Calculated properties

When HgCdSeTe [R3m] is calculated with Stillinger-Weber (force field), the atomic volume is 30.9 A^3/atom.
When WTa<sub>3</sub>O<sub>8</sub> [Immm] (pressure: 20 GPa) is calculated with DFT-PBEsol, the atomic volume is 10.8 A^3/atom.